Co$_{4}$MnFe$_{3}$ (space group Im-3m) / r2SCAN meta-GGA (remark: doubtful) / formation energy referenced to the Pm-3m phases of CoFe and CoMn: -34.44 meV atom⁻¹